Computed values

compound  symmetry  theory  result
CsTi5Te8  C2/m  r2SCAN+rVV10  bulk over shear modulus 1.58; longitudinal sound speed 3.59 km/s; transverse sound speed 2.10 km/s; mean sound speed 2.33 km/s; Debye temperature 230 K; minimum lattice thermal conductivity 0.48 W/(m K)
Sn3IrY3  C2/m, #12  DFT-r2SCAN  energy of formation -0.86 eV/atom
ordered Na0.5Li0.5Te0.5S1.5  P21/m, #11  r2SCAN shifted to the HSE06 gap  refractive index at long wavelengths 2.92; electronic permittivity 8.56; refractive index at 589 nm 3.54; birefringence at long wavelengths 0.440; birefringence at 589 nm 0.985; onset of direct absorption at 1 per μm 1.83 eV
Ca3Ni4Ga2  C2/m  DFT-r2SCAN  electrons per atom (filled shells, Ni 3d) 9.0; band centre from the Fermi level (filled shells, Ni 3d) -1.68 eV; electrons per atom (filled shells, Ga 4s) 1.5; band centre from the Fermi level (filled shells, Ga 4s) -6.80 eV; electrons per atom (filled shells, Ga 4p) 2.9; band centre from the Fermi level (filled shells, Ga 4p) -2.72 eV
PaRb3O4  P2/c, #13  r2SCAN shifted to the HSE06 gap  onset of direct absorption at 1 per μm 4.76 eV; calculated onset above band gap 0.24 eV; onset of direct absorption at 10 per μm 5.23 eV; direct absorption at 589 nm 0.00 per μm; efficiency of an ideal solar cell 0.5 μm thick by direct absorption 0.0 %
AlPt6Ba2Ge  C2/m, #12  DFT-r2SCAN  reflectance (450 nm) 54 %; reflectance (550 nm) 51 %; reflectance (633 nm) 51 %; reflectance (650 nm) 50 %
Ag4ICl8  C2/m, #12  r2SCAN+rVV10  states at the Fermi level 0.39 per eV per atom
Cr8Co3NiS16  R3m, #160  DFT-r2SCAN  energy of formation -0.92 eV/atom
Ca2AuP2  C2/m  DFT-HSE06  calculated band gap 0.00 eV
Sc5SeS4  R-3m  DFT-r2SCAN  interband ε2 (3 eV) 0.68; interband ε2 (5 eV) 5.1
NpOS  P4/nmm, #129  DFT-r2SCAN  quadrupole coupling size (S) 5.79 MHz; highest NQR line (S) 2.90 MHz
MnF3  P42/mnm  r2SCAN+U  mean electron mass 7.20 m_e
BaAg2Cs2I6  C2/m, #12  r2SCAN+rVV10  mean Bader basin volume (Cs) 43.8 Å³; mean Bader basin volume (Ag) 24.9 Å³; mean Bader basin volume (Ba) 29.4 Å³; mean Bader basin volume (I) 56.4 Å³
Cu2Sc2Ge3  Cmcm, #63  DFT-r2SCAN  interband ε2 (3 eV) 18; interband ε2 (5 eV) 9.4
Y6CAs2  P21/c, #14  DFT-r2SCAN  net moment 0.21 μB/atom
Sn2LiSbTe4  P2/m, #10  r2SCAN+rVV10  field gradient Vzz (Li) 0.01 ×10²¹ V/m²; field gradient Vzz (Sb) -2.40 ×10²¹ V/m²; field gradient's asymmetry (Sb) 0.40; quadrupole coupling size (Sb) 31.5 MHz; highest NQR line (Sb) 9.19 MHz